{"compound": "gibbsite Al(OH)3", "space_group": "P2_1/c", "method": "r²SCAN+rVV10", "hole DOS effective mass [m_e]": 13, "valence band effective density of states Nv at 300 K [cm⁻³]": 1.2e+21, "energy separation ΔE to the next valence band [eV]": 0.00}
{"compound": "RbNpN2", "space_group": "C2/m", "method": "r²SCAN", "volume per atom [Å³ per atom]": 18.6}